With r2SCAN, we obtain for a slab cut parallel to the (110) plane of NiRh₄Ir₄ (about 11 Å thick (on the ordered crystal's own axes), with Pd for the outermost Ir) a density of states within about 0.2 eV of the Fermi energy of 1.327 states/eV per atom.

With PBEsol+SOC, we obtain for Al₂Pt₂Ba (1 0 0) in P4/nmm (8.9 Å film) (remark: doubtful) a density of states within about 0.2 eV of the Fermi energy of 0.464 states/eV per atom.

With r2SCAN, we obtain for a slab cut parallel to the (110) plane of MoNb₈ (about 14 Å thick) a density of states within about 0.2 eV of the Fermi energy of 1.211 states/eV per atom.

With PBEsol, we obtain for YGe (1 0 0) in Pnma (3.9 Å film) a density of states within about 0.2 eV of the Fermi energy of 1.162 states/eV per atom.

Calculations on Al₄CuRu₄Nb (0 1 0) in Amm2 (8.4 Å film) with r2SCAN yield a density of states within about 0.2 eV of the Fermi energy of 0.441 states/eV per atom.

Calculations on C49 titanium disilicide (1 1 0) (17.0 Å film) with LDA yield a density of states within about 0.2 eV of the Fermi energy of 0.359 states/eV per atom.

With PBEsol+D3(BJ), we obtain for AgAuLaGe₂ in I4̄m2 a density of states within about 0.2 eV of the Fermi energy of 0.277 states/eV per atom.

With PBEsol, we obtain for the (100) surface of TiNb3C2N2 in I4/mmm (10.9 Å film) a density of states within about 0.2 eV of the Fermi energy of 0.405 states/eV per atom.

Calculations on trititanium aluminide (1 0 0) in Pmmn (9.2 Å film) with TM yield a density of states within about 0.2 eV of the Fermi energy of 1.256 states/eV per atom.

Calculations on Co₂YBGe (1 0 0) in I4mm (5.6 Å film) with r2SCAN+rVV10 yield a density of states within about 0.2 eV of the Fermi energy of 0.738 states/eV per atom.

Calculations on Mo₃V in Fm3̄m with r2SCAN+SOC yield a density of states within about 0.2 eV of the Fermi energy of 0.513 states/eV per atom and an average Fermi velocity of 6.577 10⁵ m/s.

Calculations on Zn₂Co₃Ge₂ (0001) in R3̄m (6.4 Å film) with PBEsol yield a density of states within about 0.2 eV of the Fermi energy of 0.554 states/eV per atom.

Calculations on Nb₂Ta₂Ti in C2/m with SG4 yield a density of states within about 0.2 eV of the Fermi energy of 1.543 states/eV per atom.

Calculations on PdPtCo₃ in R3m with PBEsol yield a density of states within about 0.2 eV of the Fermi energy of 0.962 states/eV per atom, a spin polarization ratio near the Fermi energy of -66.61 %, a Hill-averaged shear modulus GH of 114.0 GPa, an E_VRH of 294.5 GPa, an elastic tensor component C11 of 424.3 GPa and an elastic tensor component C12 of 158.7 GPa.

With r2SCAN, we obtain for the (100) surface of GdFe2B2 in I4/mmm (5.4 Å film) a density of states within about 0.2 eV of the Fermi energy of 0.489 states/eV per atom, a spin polarization ratio near the Fermi energy of 7.22 % and a largest atomic spin magnetic moment of 7.004 μ_B.

Calculations on AlCo₂Zr₂ (0 1 0) in Immm (15.6 Å film) with LDA yield a density of states within about 0.2 eV of the Fermi energy of 0.876 states/eV per atom.

Calculations on BiAu₂Mg in P4/mmm with r2SCAN+D4 yield a density of states within about 0.2 eV of the Fermi energy of 0.305 states/eV per atom and an average Fermi velocity of 9.463 10⁵ m/s.

Calculations on a slab cut parallel to the (0001) plane of iridium (about 13 Å thick, with Pt for the outermost Ir) with HSE06 yield a density of states within about 0.2 eV of the Fermi energy of 0.937 states/eV per atom.

With PBEsol, we obtain for Ta₈Ti in I4/mmm a density of states within about 0.2 eV of the Fermi energy of 1.474 states/eV per atom, a Hill-averaged shear modulus GH of 60.47 GPa, an E_VRH of 164.4 GPa, an elastic tensor component C11 of 261.2 GPa, an elastic tensor component C12 of 164.2 GPa and an elastic tensor component C13 of 160.1 GPa.

Calculations on an isolated sheet of CoTeI in Pmmn (1 layer) with LDA yield a density of states within about 0.2 eV of the Fermi energy of 0.468 states/eV per atom.

With PBEsol, we obtain for a (0001) film of Ir3Rh (about 11 Å thick, with Cu for the outermost Ir) a density of states within about 0.2 eV of the Fermi energy of 1.148 states/eV per atom.

With LDA, we obtain for the (11-20) surface of Ba4Rh2AuZn in P-6m2 (6.8 Å film) (remark: doubtful) a density of states within about 0.2 eV of the Fermi energy of 0.493 states/eV per atom.

Calculations on Al₃La₃Si in Imm2 with r2SCAN yield a density of states within about 0.2 eV of the Fermi energy of 0.699 states/eV per atom.

With r2SCAN, we obtain for 1T-PtSe2 in P-3m1 a density of states within about 0.2 eV of the Fermi energy of 0.231 states/eV per atom and an average Fermi velocity of 4.140 10⁵ m/s.